Simulation summary

r²SCAN+rVV10 gives Au₄BaAs₂ in C2/m, no. 12 a formation enthalpy of -0.34 eV per atom.
r2SCAN meta-GGA predicts that Ga₃V₄Ta₂C₃ in C2/c, no. 15 has a formation enthalpy of -0.58 eV per atom.
r²SCAN+rVV10 predicts that C₄H₁₆Br₃CeO₄ in P1̄, no. 2 has a formation enthalpy of -0.76 eV per atom.
r2SCAN meta-GGA predicts that Cu₂Pd₈Fe in C2/m, no. 12 has a formation enthalpy of -0.10 eV per atom.
r2SCAN meta-GGA gives GaFe₃Mn in P2₁/m, no. 11 a formation enthalpy of -0.04 eV per atom.
r2SCAN meta-GGA gives Zr₃ScN in Pm3̄m, no. 221 a formation enthalpy of -0.77 eV per atom.
r2SCAN meta-GGA gives ScYSr₂S₄ in P2/m, no. 10 a formation enthalpy of -2.26 eV per atom.
r2SCAN meta-GGA predicts that Hg₂AgCs₃F₉ in P3̄m1, no. 164 has a formation enthalpy of -2.15 eV per atom.
r2SCAN meta-GGA gives Rh8Sn in I4/mmm a formation enthalpy of -0.07 eV per atom.
r2SCAN meta-GGA gives Mn₂ZrSi₂ in I4/mmm, no. 139 a formation enthalpy of -0.62 eV per atom.
r2SCAN meta-GGA gives Ag₄Si in P4̄2₁c, no. 114 a formation enthalpy of 0.11 eV per atom.
r²SCAN+U predicts that CrFeMgO₄ in P4₁22, no. 91 has a formation enthalpy of -2.37 eV per atom.
r2SCAN meta-GGA predicts that CaLu2S4 in Pnma has a formation enthalpy of -2.38 eV per atom.
r2SCAN meta-GGA gives Ga₅PtSc in P4/mmm, no. 123 a formation enthalpy of -0.55 eV per atom.
r²SCAN+U gives CoLuO₃ perovskite a formation enthalpy of -2.57 eV per atom.
r²SCAN+rVV10 predicts that Ba2HTeF in I-4m2 has a formation enthalpy of -2.33 eV per atom.
r²SCAN+rVV10 predicts that Ca6P3N in R-3 has a formation enthalpy of -1.23 eV per atom.
r2SCAN meta-GGA predicts that NiPtZnIn in F-43m has a formation enthalpy of -0.33 eV per atom.
r2SCAN meta-GGA gives TiCr₄Se₈ in P3̄m1, no. 164 a formation enthalpy of -0.90 eV per atom.
r2SCAN meta-GGA gives CaRu4B4 in P42/nmc a formation enthalpy of -0.34 eV per atom.
r2SCAN meta-GGA gives Y3CuAl2 in P4/mmm a formation enthalpy of -0.36 eV per atom.
r2SCAN meta-GGA predicts that Rh₂TlLi₃O₆ in C2/m, no. 12 has a formation enthalpy of -1.36 eV per atom.
r²SCAN+rVV10 predicts that ordered PbTe₀.₈Se₀.₂ in I4/mmm, no. 139 has a formation enthalpy of -0.51 eV per atom.
r2SCAN meta-GGA predicts that NiCo₂Zr₆ in Immm, no. 71 has a formation enthalpy of -0.14 eV per atom.